DFT results

The reaction O-AlMeCl* + OH → O-AlCl(OH)* + Me (ligand's substitution by a radical; following O-H* + AlMe2Cl → O-AlMeCl* + CH4; the grafted Al is bonded to one O and one OH of the surface) on α-cristobalite SiO$_{2}$(101) with single silanols (one OH per surface Si) at 4.9 per nm² (1.63 nm² surface cell) was studied in transition-state theory on rev-vdW-DF2//r²SCAN+rVV10 (remark: not checked against measurements; a barrierless path may exist; the saddle may be that of another motion; the surface has already gained unpaired spins), where its log10 of the rate constant in s⁻¹ from the adsorbed state at 100 °C equals 8.9, its log10 of the rate constant in s⁻¹ from the adsorbed state at 200 °C equals 9.3, its log10 of the rate constant in s⁻¹ from the adsorbed state at 300 °C equals 9.6 and its log10 of the rate constant in s⁻¹ from the adsorbed state at 400 °C equals 9.8.
Within ωB97M-V//ωB97X-D3(BJ), the initial complex formed between Mo(OH)Cl$_{4}$ and H$_{2}$O in the gas phase before protolytic cleavage to Mo(OH)$_{2}$Cl$_{3}$ and HCl (doublet state) (remark: not checked against measurements) is found to have a relative enthalpy ΔH at 298 K (isolated reactants taken as zero) of -61.2 kJ/mol.
The recoil ejection of H from the surface of H-passivated Si(110) (initially one H per top-layer Si) with HCl added at a coverage of 2.4 nm⁻² (one trajectory with 4.033 eV imparted along the outward normal to the topmost atom, H, held to the surface by 1 H-Si bond, 1.25 nm² surface cell at 0 K) was studied in r²SCAN molecular dynamics, where its restoring force on H at 2.03 fs equals 2.93 eV/Å, its restoring force on H at 4.58 fs equals 2.65 eV/Å, its restoring force on H at 8.29 fs equals 0.99 eV/Å and its restoring force on H at 13.4 fs equals 0.44 eV/Å.
Within DD-PBE0 on HSE06 geometries, $\mathrm{Si_{In}}$–$\mathrm{H_{i}}$ in zinc-blende InP (charge +1, spin 1/2, about C3v symmetry, nucleus: In with 4 P at 2.54 to 2.55 Å, 2.55 Å from the atom with the most spin, mean of 3 alike) (remark: this charge is never the stable one; the isotropic part lacks core polarization) is found to have a ¹¹⁵In isotropic hyperfine constant of -37.8 MHz and a ¹¹⁵In dipolar hyperfine coupling T (A∥ = A$_{iso}$ + 2T) of -1.16 MHz.
Within r²SCAN-D4/SMD//B3LYP-D4, the aqueous oxidation of the Si-H bond of Si(OH)-H on an edge of a ten-atom cage cut from silicon and capped with H, as on a (100) face (a cluster model of silicon) by H2O2 with F⁻ (3 additional explicit water molecules, 1 M preassociated etchant, stepwise oxidation) (remark: this method missed its lab check) is found to have a Δ‡G at 25 °C (greatest increase from the reactants or any preceding local minimum) of 46.1 kJ/mol and a lg(k/s⁻¹) per bond from Eyring theory at 25 °C and c(preassociated etchant) = 1 mol/L of 4.7.
Within LAK on r²SCAN geometries, an O atom (neighbours Ga at 1.86 Å (which has 4 O), Ga at 1.92 Å (3 O), Ga at 1.98 Å (5 O); 2.4 Å from the defect) at an O vacancy (charge 0; the missing O was bonded to 1 In and 2 Ga; nearest metals In at 1.4 Å, Ga at 1.5 Å, Ga at 2.5 Å, In at 3.4 Å and Ga at 3.6 Å) in a-InGaO (In:Ga = 1:5) (remark: such values missed their lab check; a learned potential made the glass) is found to have a nuclear quadrupole coupling constant C_Q of ¹⁷O of 5.61 MHz and an asymmetry parameter η of the electric field gradient tensor of 0.42.
The reaction La-O + HF → La-F + H-O of one molecule with one La-O bond in amorphous La2Hf2O7 (at one 2.43 Å bond picked for a low transition state, with the attacked La bonded to 5 O, and the leaving O to 1 Hf and 2 La at angles of 118° and 129° to the bond) was studied in r²SCAN+rVV10 (remark: this method missed its lab check on reaction energies; a learned potential made the glass; other bonds change too; the search is unsure in glasses with a metal; the molecule falls apart with no barrier; the attacked bond doesn't fully break), where its free energy change of the reaction at 25 °C with every gaseous species at 1 bar equals -1.49 eV, its free energy change of the reaction at 400 °C with every gaseous species at 1 bar equals -1.02 eV and its free energy change of the reaction at 900 °C with every gaseous species at 1 bar equals -0.42 eV.
Within optB88-vdW//rev-vdW-DF2, loss of one F atom from adsorbed AlH$_{2}$F to the surface, forming AlH$_{2}$* and F*, on Al-terminated NiAl(100) (remark: this method puts whole depositions too far uphill) is found to have a ΔE of reaction with adsorbates at infinite separation of -0.15 eV.
$\mathrm{La_{Zr}}$–$\mathrm{W_{Hf}}$ in ordered Hf$_{0.5}$Zr$_{0.5}$O$_{2}$ (Pc) (polar orthorhombic phase, Hf and Zr in alternate (001) planes, charge -2, spin 3/2, about C1 symmetry, nucleus: W with 6 O at 2.05 to 2.21 Å, part of the defect and with the most spin) was studied in r²SCAN on HSE06 geometries, where its net spin within the atom's Voronoi cell equals 2.079 electrons.
Within ωB97M-V/SMD//B3LYP-D4, the aqueous cleavage of the Si-Si bond of Si(OSiH3)(SiH3)2-SiH3 (a cluster model of silicon under its native oxide) by OH⁻ (3 further explicit waters, etchant at 1 mol/L, associative path) (remark: this method missed its lab check; the change with temperature is unreliable) is found to have a log10 of the per-bond transition state theory rate in s⁻¹ at 80 °C in 1 M etchant of 6.7.
the HF-assisted H$_{2}$O$_{2}$ oxidation of the Si-Si bond of the Si model cluster Si(SiH$_{3}$)$_{3}$-SiH$_{3}$ in aqueous solution (3 additional explicit water molecules, 1 M preassociated etchant, stepwise oxidation) was studied in ωB97M-V/C-PCM//B3LYP-D4 (remark: this method missed its lab check), where its Δ‡G at 25 °C (greatest increase from the reactants or any preceding local minimum) equals 132.8 kJ/mol and its lg(k/s⁻¹) per bond from Eyring theory at 25 °C and c(preassociated etchant) = 1 mol/L equals -10.5.
The V_Zr–He complex in ZrN (Fm$\bar{3}$m) (He at a site neighboring 6 N) was studied in PBEsol on rescaled r²SCAN geometries (remark: not checked against measurements), where its vacancy trapping energy of interstitial helium neglecting zero-point energy (positive when trapping is favorable) equals 3.34 eV and its vacancy trap binding energy for the helium interstitial (attraction positive, r2SCAN ZPVE included) equals 3.39 eV.
Diffusion of arsenic-site selenium via arsenic vacancies in ZB GaAs (path: the lowest for long-range travel, charge -2) was studied in PBEsol (remark: a rival form or path lies close; the same calculation in r2SCAN missed its lab check), where its minimum eigenvalue of ΔP$_{ij}$ = P$_{ij}$(saddle) − ⟨P$_{ij}$(ground state)⟩, averaged over orientations, P being the elastic dipole tensor (positive for expansion) equals -18.8 eV, its intermediate principal value of the saddle-point elastic dipole tensor relative to the orientation-averaged ground state (positive = expansive) equals 0.7 eV and its maximum eigenvalue of the elastic dipole difference P$_{saddle}$ − ⟨P$_{gs}$⟩, with ⟨ ⟩ the average over orientations (positive = expansive) equals 5.5 eV.
Within r²SCAN on r²SCAN+rVV10 geometries, an O atom (bonded to H and O) of intact adsorbed H2O2 on In$_{0.5}$Ga$_{0.5}$As(110) (clean surface) (areal coverage of 0.69 per square nanometer) (remark: the alloy is an ordered stand-in; at best metastable, as a reacted form is lower) is found to have a Bader atomic charge q(O) in the electronic ground state of -0.57 e.
Within r²SCAN+rVV10//rev-vdW-DF2, the reaction BH2I* → BH2* + I* on Mo(111) (remark: the same calculation in rev-vdW-DF2 missed its lab check; no saddle was found on the path) is found to have an activation energy along the proposed path, from the adsorbed reactant of 0.04 eV.
2H-MoS2 (P63/mmc) with Nb on 3.12% of the Mo sites (5.8×10²⁰ cm⁻³) (bulk layered crystal, periodic array of neutral dopants, at the undoped r2SCAN+rVV10 lattice, no spin-orbit coupling) was studied in r²SCAN on r²SCAN+rVV10 geometries (remark: the same calculation in HSE06 missed its lab check), where its rigid-band c-axis hole optical mass of the dopant-free host at the same carrier concentration equals 1.10 mₑ and its Drude optical mass transverse to c for the rigid valence bands of the undoped host with the same number of holes equals 0.759 mₑ.
Within r2SCAN, an In atom (bonded to 5 O; 3.39 Å from the defect) at an O vacancy holding one H (charge +1; as H on metal; the missing O was bonded to 2 In and 2 Ga; nearest metals Ga at 1.6 Å, In at 2.2 Å, In at 2.3 Å, Ga at 2.6 Å and Ga at 3.6 Å) in a-InGaO (In:Ga = 1:1) (remark: not checked against measurements; a learned potential made the glass; without the cell's charged background, about 0.2 eV higher per unit of positive charge; with the core hole its sign may differ) is found to have an initial-state ΔBE(In 1s) vs. the In mean in the defect-free film of -0.33 eV and an initial-state ΔBE(In 1s) vs. the same atom without the defect of 0.01 eV.
the ninth transition state in the aqueous cleavage of the Si-N bond of SiF2-NH in the ring SiF2NH(SiH2NH)3 (a cluster model of silicon nitride) by water (helped by H3PO4) (3 further explicit waters, etchant at 1 mol/L, associative path; at this point: Si-N breaks) was studied in B3LYP-D4/C-PCM, where its Si(central)–N(leaving) bond length equals 2.455 Å and its imaginary frequency (absolute value) equals 154 cm^-1.
Within PBEsol, interstitial C at the Σ9 (221)[1-10] symmetric tilt grain boundary in fluorite CoSi2 (one solute per 1.27 nm² of boundary area) (remark: not checked against measurements; it's nearly two separate defects in one place; on the faces it's nearly two separate defects) is found to have a Rice-Wang ΔW$_{sep}$ per solute, most favorable free-surface site on either side of the fracture (< 0 embrittling) of -1.23 eV.
Within HSE06 on r²SCAN geometries, an In atom (neighbours O at 2.08, 2.11, 2.13 and 2.18 Å; H at 1.84 Å; nearest metal Zn at 3.27 Å; 1.84 Å from the defect) at an O vacancy holding one H (charge -1; as H on metal; the missing O was bonded to 4 In; nearest metals In at 1.9 Å, In at 2.1 Å, In at 2.4 Å, In at 2.9 Å and Ga at 3.5 Å) in amorphous In-Ga-Zn oxide (In:Ga:Zn = 3:2:1) (remark: such values missed their lab check, which had only other elements; a learned potential made the glass; it may ionize in a larger cell; metals trap two of the electrons, and in HSE06 such forms are almost never as stable as charge +1) is found to have a ¹¹⁵In NQCC (C_Q) of -62 MHz and an asymmetry parameter η of the electric field gradient tensor of 0.47.
Within HSE06 (partly with r²SCAN force constants) + T-matrix and Boltzmann transport, $\mathrm{Ca_{In}}$ in cubic In$_{2}$O$_{3}$ (In site with C2 symmetry, charge state +1, free-carrier scattering neglected) (remark: the same calculation in r2SCAN missed its lab check on dopants that give free carriers; the defect's scattering is probably a little low) is found to have a threshold defect concentration (10% decrease in lattice thermal conductivity κ$_{lat}$, 300 K) of 6.9e+19 cm^-3.
Within PBE0-D3(BJ)//ωB97X-D3(BJ), the product complex of the gas-phase protolysis Pt(NH2)2F4 + NH3 → Pt(NH2)3F3 + HF (singlet) (remark: not checked against measurements; spin-contaminated; a species has a lower, rearranged form) is found to have a relative enthalpy ΔH at 298 K (isolated reactants taken as zero) of -92.8 kJ/mol.
the CH$_{3}$NH$_{2}$/Pt(111) adsorption system was studied in r²SCAN+rVV10//rev-vdW-DF2 (remark: the same calculation in rev-vdW-DF2 missed its lab check), where its energy of adsorption (negative = exothermic) equals -1.64 eV and its formation energy referenced to gas-phase CH$_{4}$, NH$_{3}$ and H$_{2}$ equals -0.49 eV.
Os on Ti's site in TiB2 (P6/mmm) (rich limits set by the pure elements or spontaneous vacancies, ignoring other compounds) was studied in optB86b-vdW on r²SCAN geometries (remark: not checked against measurements; may not be converged with the cell's size), where its Os impurity formation energy in the Ti-rich limit, referenced to bulk Os equals 4.46 eV and its Os impurity formation energy in the B-rich limit, referenced to bulk Os equals 1.17 eV.